Relaxed structures from a DFT study of these cases:
- N on As's site with added H near the interface of Al2O3 on As-terminated In0.5Ga0.5As(001)
- N on As's site near the interface of Al2O3 on As-terminated In0.5Ga0.5As(001)

They can include metastable forms and reference structures, such as a clean host or a free molecule. Learned potentials proposed many of the starting structures, and made any amorphous part.

A periodic cell (Al58As55Ga24H5In24NO81, charge -1), relaxed in HSE06:
248
Lattice="11.849 0 0 0 11.7451 0 -0.5169 -0.4714 31.2563" pbc="T T T"
As 0.869 0.723 0.194
As 7.955 2.085 0.24
As 4.138 4.731 0.223
As 8.078 7.764 0.245
As 10.602 4.822 0.4
H 5.239 5.754 0.45
As 0.612 6.49 0.518
As 3.389 9.325 0.637
As 9.554 9.704 0.644
In 11.755 2.739 1.555
In 5.722 8.735 1.559
Ga 2.586 11.463 1.592
Ga 8.483 0.011 1.746
In 5.678 2.927 1.677
Ga 8.945 5.936 1.843
Ga 2.578 5.715 1.902
In 11.633 8.606 1.889
As 4.045 1.305 2.996
As 10.038 1.386 3.111
As 7.319 4.418 3.103
As 4.128 7.196 3.181
As 7.189 10.185 3.192
As 1.354 4.113 3.282
As 1.326 10.137 3.297
As 10.065 7.284 3.502
Ga 8.624 2.833 4.568
In 5.585 11.668 4.632
Ga 2.776 2.722 4.673
In 5.639 5.715 4.695
Ga 2.735 8.64 4.673
In 11.521 11.613 4.679
In 11.642 5.635 4.762
Ga 8.574 8.751 4.763
As 1.34 1.302 6.124
As 7.241 1.374 6.063
As 9.944 4.23 6.146
As 1.355 7.191 6.146
As 4.05 10.164 6.126
As 4.079 4.213 6.162
As 7.193 7.241 6.158
As 9.957 10.183 6.199
Ga 8.583 -0.074 7.601
In 5.679 2.781 7.637
In 11.58 2.774 7.598
Ga 2.672 5.705 7.602
Ga 8.577 5.75 7.593
In 11.573 8.65 7.616
In 5.629 8.728 7.648
Ga 2.68 11.59 7.622
As 4.011 7.205 9.031
As 4.058 1.318 9.08
As 9.976 1.333 9.075
As 1.26 4.288 9.075
As 7.23 4.296 9.089
As 9.944 7.193 9.067
As 1.301 10.139 9.079
As 7.228 10.224 9.086
Ga 2.651 2.802 10.494
Ga 8.632 2.825 10.533
In 5.572 5.763 10.526
Ga 2.646 8.633 10.532
Ga 8.596 8.717 10.52
In 5.676 -0.066 10.632
In 11.566 -0.139 10.569
In 11.443 5.677 10.602
As 7.142 7.284 11.934
As 4.065 10.102 11.937
As 1.275 1.411 11.986
As 3.974 4.276 11.976
As 1.22 7.171 11.974
As 9.97 10.14 12.017
As 7.282 1.462 12.073
As 9.86 4.227 12.135
Ga 2.73 -0.099 13.3
Ga 2.528 5.671 13.446
Ga 8.22 5.679 13.442
Ga 8.704 -0.035 13.494
In 5.726 3.071 13.503
In 11.492 8.595 13.514
In 5.622 8.71 13.536
In 11.528 2.762 13.626
N 6.798 4.751 14.489
As 1.376 10.188 14.747
As 4.165 1.312 14.753
As 3.901 7.148 14.825
As 9.764 7.019 14.851
As 7.311 10.26 14.863
As 10.064 1.237 15.144
As 1.281 4.237 15.113
H 7.425 4.223 15.121
In 5.562 5.686 16.184
Ga 8.687 8.745 16.262
Ga 2.787 8.839 16.252
In 5.575 -0.192 16.403
Ga 2.768 2.543 16.373
Ga 8.654 3.056 16.442
In 11.394 5.746 16.481
In -0.108 11.467 16.51
As 0.648 7.96 17.422
As 6.553 7.888 17.459
As 4.641 3.586 17.583
As 2.113 0.537 17.682
H 8.391 0.121 17.782
As 7.362 1.239 17.784
As 4.648 9.522 17.81
As 10.565 9.465 17.82
As 10.091 4.522 18.415
H 0.949 7.636 18.871
Al 3.153 3.987 19.365
O 9.742 -0.184 19.817
O 1.561 4.701 19.779
O 0.091 2.049 19.919
Al -0.027 3.843 19.939
O 7.017 5.921 19.857
Al 7.001 7.848 19.875
Al 1.628 1.07 19.976
Al 8.781 5.762 20.035
O 7.029 9.633 20.135
Al 7.502 1.729 20.17
O 4.619 0.321 20.365
Al 10.468 1.21 20.428
O 2.878 2.466 20.406
O 9.14 2.407 20.543
O 3.949 5.171 20.543
O 8.84 7.55 20.464
Al 8.43 10.683 20.46
O 6.135 2.759 20.744
Al 5.753 10.83 20.667
Al 4.535 1.934 20.792
Al 5.591 5.756 20.86
O 7.244 0.159 21.009
Al 2.267 5.85 21.041
O 5.551 7.522 21.093
O 1.153 -0.077 21.219
O 2.726 7.541 21.4
O 0.492 6.377 21.602
O 11.327 3.775 21.733
O 8.865 4.984 21.664
Al 9.865 8.31 21.755
O -0.253 8.888 21.828
O 9.198 9.967 21.918
Al 4.241 8.324 22.007
O 4.843 10.033 22.04
Al 9.374 3.332 22.088
O 10.55 0.995 22.251
Al 1.155 7.873 22.35
Al 0.708 10.421 22.3
O 6.314 5.116 22.399
O 4.426 2.673 22.507
Al 6.227 3.313 22.487
O 2.136 4.85 22.555
O 7.848 2.55 22.71
Al 0.318 5.025 22.684
Al 2.846 3.334 22.946
Al 7.964 5.889 22.93
O 9.264 7.201 23.047
O 1.986 9.439 22.992
Al 9.851 11.216 22.975
Al -0.344 2.105 23.294
O 1.368 2.53 23.373
Al 4.869 10.992 23.593
O 4.151 7.745 23.722
O 11.411 10.807 23.697
O 5.961 0.77 23.773
O 10.132 3.126 23.77
O 8.564 -0.027 24.033
Al 7.558 1.444 24.044
O 3.614 0.536 24.148
O 1.297 7.357 24.067
O 6.118 3.202 24.334
O 7.083 6.97 24.328
O 8.336 4.873 24.401
O -0.291 5.218 24.354
O 6.199 10.019 24.385
Al 4.714 1.946 24.492
Al 2.628 8.619 24.532
O 3.319 3.324 24.713
Al 8.812 7.58 24.742
Al 5.394 7.203 24.833
O 3.822 9.991 24.844
O 0.017 1.434 24.931
O 9.063 9.247 24.875
Al 9.997 4.464 24.997
Al 7.812 10.37 24.981
Al 6.692 4.697 25.105
Al -0.115 -0.251 25.298
Al 1.56 2.375 25.265
O 5.108 5.51 25.325
Al 0.87 6.195 25.325
Al 3.056 -0.297 25.673
O 7.964 1.69 25.808
Al 3.634 4.639 25.895
O 1.359 10.745 25.861
O 2.491 5.908 25.973
O 9.688 6.69 25.959
Al 5.378 9.884 26.004
O 2.504 1.286 26.315
O 5 1.961 26.303
O 1.03 3.635 26.313
O 5.349 8.128 26.349
O 2.268 8.453 26.29
O 10.4 0.095 26.459
O 9.901 3.511 26.496
Al 9.594 1.719 26.599
O 7.113 10.322 26.611
Al 6.618 2.363 26.754
O 6.843 4.128 26.755
O 0.349 6.752 26.927
O 4.422 11.096 26.906
Al 10.599 7.522 27.242
O 11.164 9.232 27.241
Al 1.152 9.555 27.295
O 3.553 3.851 27.509
Al 2.182 7.011 27.485
Al 3.545 2.026 27.569
Al 10.675 10.829 27.935
Al 1.14 3.642 28.036
Al 5.224 7.636 28.075
Al 7.744 10.013 28.234
Al 9.723 3.723 28.34
O 3.858 6.532 28.265
O 8.464 8.441 28.295
O 0.521 11.105 28.34
O 9.424 1.94 28.376
O 6.952 2.028 28.417
Al 6.779 4.862 28.357
O 6.608 6.597 28.436
O 1.814 8.473 28.631
O 1.9 2.115 28.657
O -0.461 4.098 28.734
O 1.71 5.29 28.74
O 9.101 11.111 28.68
Al 4.795 11.211 28.667
O 8.483 4.93 28.774
O 10.374 6.751 28.844
O 4.728 9.163 28.83
O 4.51 1.331 28.921
Al 3.639 4.901 29.014
O 6.601 11.153 29.03
Al 8.467 6.864 29.101
Al 8.045 0.8 29.191
O 5.47 4.104 29.247
O 3.021 11.056 29.23
Al 1.575 0.44 29.355
Al -0.054 5.734 29.368
Al 3.071 9.293 29.597
Al 5.729 2.356 29.693
H 9.46 9.46 30.475

A periodic cell (Al58As55Ga24H5In24NO81, net moment 1 μB), relaxed in HSE06:
248
Lattice="11.849 0 0 0 11.7451 0 -0.5169 -0.4714 31.2563" pbc="T T T"
As 0.901 0.682 0.216
As 4.152 4.688 0.224
As 7.98 2.055 0.262
As 8.109 7.724 0.262
As 10.625 4.766 0.397
H 5.253 5.71 0.458
As 0.631 6.439 0.52
As 3.429 9.28 0.639
As 9.591 9.661 0.651
In 11.786 2.697 1.564
In 5.765 8.69 1.551
Ga 2.625 11.412 1.598
In 5.71 2.879 1.677
Ga 8.514 11.708 1.747
Ga 8.982 5.878 1.847
Ga 2.603 5.667 1.903
In 11.668 8.554 1.892
As 4.093 1.246 3
As 10.077 1.329 3.113
As 7.363 4.353 3.107
As 4.17 7.144 3.174
As 7.235 10.125 3.198
As 1.395 4.06 3.289
As 1.369 10.077 3.299
As 10.11 7.221 3.505
Ga 8.672 2.764 4.572
In 5.635 11.605 4.632
Ga 2.827 2.662 4.663
In 5.687 5.657 4.676
Ga 2.785 8.581 4.668
In 11.565 11.553 4.668
In 11.692 5.58 4.766
Ga 8.621 8.683 4.757
As 1.401 1.228 6.113
As 7.304 1.287 6.074
As 10.009 4.155 6.149
As 7.253 7.158 6.15
As 4.109 10.092 6.13
As 4.15 4.141 6.15
As 1.424 7.121 6.153
As 10.019 10.104 6.189
In 5.746 2.706 7.624
In 11.662 2.704 7.586
Ga 2.764 5.634 7.587
Ga 8.642 5.668 7.577
In 5.689 8.636 7.629
In 11.64 8.586 7.606
Ga 2.738 11.521 7.611
Ga 8.645 11.564 7.597
As 10.059 1.236 9.04
As 4.097 7.119 9.05
As 10.015 7.111 9.049
As 4.127 1.241 9.073
As 1.383 4.201 9.059
As 7.293 4.221 9.083
As 1.382 10.054 9.083
As 7.305 10.083 9.088
Ga 2.773 2.744 10.511
Ga 8.707 2.72 10.462
In 11.588 5.633 10.523
In 5.658 5.681 10.55
Ga 2.733 8.553 10.536
Ga 8.655 8.564 10.544
In 11.638 11.524 10.547
In 5.717 11.536 10.569
As 1.391 1.311 11.954
As 7.357 1.307 11.959
As 10.059 4.093 11.992
As 1.323 7.086 11.989
As 7.273 7.077 12.042
As 4.162 9.983 11.977
As 10.053 10.021 11.984
As 4.109 4.193 12.056
Ga 2.822 -0.177 13.297
Ga 8.757 -0.152 13.386
Ga 8.529 5.393 13.407
In -0.178 2.694 13.543
In 5.897 2.851 13.474
Ga 2.608 5.586 13.484
In 11.582 8.519 13.499
In 5.755 8.595 13.568
N 7.437 4.115 14.519
As 1.341 10.235 14.736
As 4.205 1.272 14.769
As 9.855 6.939 14.838
As 3.892 7.177 14.863
As 7.366 10.23 14.872
As 10.043 1.255 14.982
As 1.288 4.21 15.125
H 6.882 4.741 15.105
Ga 8.582 3.126 15.938
Ga 8.765 8.698 16.198
Ga 2.729 2.515 16.333
Ga 2.767 8.956 16.264
In 5.672 -0.154 16.412
In -0.169 -0.226 16.515
In 11.438 5.744 16.556
In 4.968 6.016 16.886
As 0.682 7.997 17.449
H 8.511 0.647 17.575
As 7.323 1.594 17.62
As 4.535 3.595 17.648
As 6.504 8.019 17.561
As 2.067 0.546 17.691
As 10.559 9.461 17.807
As 4.612 9.664 17.858
As 10.013 4.577 18.408
H 0.979 7.73 18.91
Al 3.079 3.998 19.448
O 9.669 -0.12 19.738
O 1.501 4.737 19.8
O 0.042 2.085 19.909
Al -0.103 3.886 19.939
O 6.978 5.976 19.891
Al 1.578 1.106 19.996
Al 6.965 7.902 19.958
Al 7.462 1.855 20.09
Al 8.754 5.826 20.063
O 6.988 9.686 20.188
O 4.547 0.371 20.342
Al 10.414 1.243 20.415
O 2.818 2.488 20.457
O 9.105 2.464 20.524
O 8.796 7.614 20.494
Al 8.386 10.757 20.455
O 3.904 5.211 20.558
Al 5.688 10.883 20.646
O 6.079 2.822 20.731
Al 4.491 1.967 20.827
O 7.177 0.26 20.855
Al 5.552 5.796 20.901
Al 2.213 5.893 21.068
O 5.504 7.563 21.128
O 1.115 -0.053 21.221
O 2.683 7.58 21.413
O 0.453 6.414 21.625
O 11.275 3.815 21.732
O 8.823 5.03 21.684
Al 9.831 8.369 21.778
O -0.285 8.93 21.845
O 9.176 10.043 21.897
Al 4.19 8.373 22.032
O 4.798 10.085 22.038
Al 9.34 3.372 22.087
O 10.511 1.019 22.236
Al 0.684 10.455 22.318
O 6.277 5.151 22.427
Al 1.114 7.907 22.378
O 4.394 2.714 22.518
Al 6.197 3.35 22.489
O 2.092 4.874 22.567
O 7.816 2.588 22.696
Al 0.272 5.052 22.697
Al 2.807 3.362 22.966
Al 7.937 5.938 22.964
O 1.961 9.467 23.008
Al 9.823 11.248 23.005
O 9.264 7.238 23.058
Al -0.382 2.116 23.305
O 1.33 2.552 23.385
Al 4.84 11.023 23.603
O 5.929 0.802 23.745
O 4.123 7.769 23.734
O 11.393 10.853 23.708
O 10.095 3.144 23.77
O 8.523 0.034 24.027
Al 7.513 1.505 24.052
O 1.264 7.385 24.09
O 3.585 0.559 24.157
O 6.11 3.202 24.34
O 7.077 7.051 24.3
O 8.304 4.91 24.43
O -0.325 5.237 24.371
O 6.176 10.065 24.391
Al 4.687 1.964 24.504
Al 2.604 8.64 24.554
O 3.301 3.346 24.723
Al 8.806 7.653 24.742
Al 5.387 7.224 24.827
O 9.061 9.329 24.809
O -0.019 1.46 24.948
O 3.8 10.013 24.851
Al 9.968 4.469 25.004
Al 7.789 10.425 24.98
Al 6.673 4.681 25.135
Al -0.133 -0.229 25.32
Al 1.531 2.394 25.28
O 5.108 5.527 25.325
Al 0.846 6.21 25.345
Al 3.036 -0.279 25.686
O 7.935 1.706 25.825
Al 3.622 4.663 25.905
O 1.342 10.76 25.871
O 2.477 5.93 25.977
O 9.661 6.769 25.972
Al 5.362 9.9 26.01
O 2.483 1.306 26.323
O 4.984 1.968 26.31
O 1.015 3.66 26.324
O 5.339 8.142 26.347
O 2.255 8.473 26.311
O 10.378 0.107 26.474
O 9.878 3.524 26.504
Al 9.572 1.732 26.61
O 7.108 10.327 26.614
Al 6.596 2.358 26.793
O 6.817 4.123 26.78
O 0.333 6.764 26.95
O 4.409 11.113 26.912
Al 10.584 7.551 27.268
O 11.154 9.255 27.26
Al 1.142 9.574 27.315
O 3.547 3.864 27.513
Al 2.171 7.025 27.499
Al 3.531 2.038 27.58
Al 1.133 3.653 28.047
Al 10.667 10.849 27.954
Al 5.22 7.644 28.073
Al 7.737 10.02 28.241
O 3.852 6.541 28.269
O 8.459 8.449 28.307
O 0.515 11.127 28.348
O 9.412 1.947 28.387
Al 9.715 3.729 28.358
Al 6.771 4.871 28.376
O 6.601 6.606 28.441
O 6.939 2.033 28.453
O 1.803 8.483 28.649
O 1.893 2.126 28.67
O -0.467 4.111 28.734
O 1.709 5.3 28.748
O 9.093 11.116 28.699
Al 4.788 11.218 28.673
O 8.476 4.939 28.785
O 4.726 9.172 28.825
O 4.499 1.34 28.93
O 10.367 6.763 28.863
Al 3.635 4.909 29.022
O 6.592 11.16 29.034
Al 8.462 6.869 29.108
Al 8.037 0.8 29.21
O 3.018 11.056 29.244
O 5.462 4.111 29.263
Al 1.578 0.447 29.37
Al -0.055 5.746 29.365
Al 3.074 9.292 29.604
Al 5.71 2.363 29.721
H 9.497 9.408 30.48
